Calculated properties

Compound  System  Functional  Remark  Result
O₂ adsorbed on TiN(111) with F occupying all sites of the next N layer  intact molecule, surface coverage 1.08 nm^-2  rev-vdW-DF2  not checked against measurements; an idealized termination; a bond of the surface opens  adsorption energy (negative if bound) -2.06 eV
Si₂H₆ adsorbate on the Si termination of TaSi₂(101̄2) with an existing CH₃O adlayer (7.9 CH₃O nm⁻²)  periodic surface cell of 1.53 square nanometres  optB88-vdW//rev-vdW-DF2  the same calculation in rev-vdW-DF2 missed its lab check on clean surfaces; the surface itself rearranges; the layer rearranges into a lower form than its reference; an adsorbed state may be short-lived; it may split as it lands; the layer has a lower arrangement that the search missed; the search may have missed a lower arrangement of the layer; may include a further rebuilding of the surface  adsorption energy (negative if bound) -0.42 eV
Si2Cl6 adsorbed on Ni-terminated δ-Ni2Si(100) (axes b < a < c) precovered with 22.9 Ni per nm²  periodic surface cell of 1.05 square nanometres  rev-vdW-DF2  this method missed its lab check on clean surfaces  adsorption energy (negative if bound) -1.20 eV; change in adsorption energy from the clean surface (positive if weaker) -0.10 eV
Al(NMe2)3 adsorbed on bare monoclinic ZrO2(-111)  coverage 0.75 per nm², intact  RPBE-D3//r2SCAN+rVV10  not checked against measurements; counts from the monomer, though the vapour can be largely dimers  adsorption energy (negative if bound) -3.47 eV
HCOOH on Cp-precovered Ir(211) (1.6 Cp/nm²)  periodic surface cell of 1.82 square nanometres  optB88-vdW//rev-vdW-DF2  the same calculation in rev-vdW-DF2 missed its lab check on clean surfaces  adsorption energy (negative if bound) -1.08 eV
(CH₃)₂NNH₂ on the (111) surface of rhodium precovered with 9.9 CO species per nm²  periodic surface cell of 1.01 square nanometres  optB88-vdW//rev-vdW-DF2  the same calculation in rev-vdW-DF2 missed its lab check on clean surfaces  adsorption energy (negative if bound) -1.66 eV; change in adsorption energy from the clean surface (positive if weaker) 0.06 eV
H2 adsorbed on Si-terminated IrSi(011) (axes b < a < c) precovered with 8.9 Cl per nm²  1.57 nm² cell  rev-vdW-DF2  this method missed its lab check on clean surfaces  adsorption energy (negative if bound) -0.11 eV
SiH2Cl2 adsorbed on bare 4H-SiC(11-20)  coverage 0.93 per nm², intact  ωB97M-V//r2SCAN+rVV10  the same calculation in r2SCAN+rVV10 missed its lab check; at best metastable, as a reacted form is lower in r2SCAN+rVV10  adsorption energy (negative if bound) -0.79 eV
O₃ on hydroxyl-covered α-Al₂O₃ (11̄02) with μ1-OH and bridging OH densities of 4.1 and 4.1 nm⁻², respectively  intact molecule, surface coverage 0.82 nm^-2  RPBE-D3//r2SCAN+rVV10  not checked against measurements  adsorption energy (negative if bound) -0.68 eV
NO/hexagonal La₂O₃(0001) (clean)  intact molecule, surface coverage 0.83 nm^-2  r2SCAN+rVV10  not checked against measurements  adsorption energy (negative if bound) -0.40 eV
Al(CH3CH(CH2)CH3)2(EtCp) adsorbed on Al/Ru-terminated RuAl(110)  -  RPBE//rev-vdW-DF2  the same calculation in rev-vdW-DF2 missed its lab check; an adsorbate's ring lies on the surface, and has nearly left its metal; some starts fell apart, so it may be short-lived  adsorption energy (negative if bound) -0.46 eV; formation energy (against Al(s), CH4(g) and H2(g)) 14.02 eV
Ru(Me-amd)2(CO)2 adsorbed on Ru(0001)  Me-amd: N,N'-dimethylacetamidinate  r2SCAN+rVV10//rev-vdW-DF2  the same calculation in rev-vdW-DF2 missed its lab check  adsorption energy (negative if bound) -5.53 eV; formation energy (against Ru(s), CH4(g), NH3(g), H2O(g) and H2(g)) 9.40 eV